OH-terminated a-InGaZnO4, 6.9 OH/nm², etch step HCl(g) → Cl (on 1 Ga) + H (on 1 O) (HCl splitting its H-Cl bond, starting over Zn and O), cell area 1.16 nm² by ωB97M-V//r2SCAN+rVV10 (remark: not checked against measurements; one patch of a glass that a learned potential made; other bonds change too; the surface is metastable, as it has a lower form) → E_product − E_reactants for the same dissociation (reactants separated, product the lowest in energy found and possibly bonded otherwise than written) -1.73 eV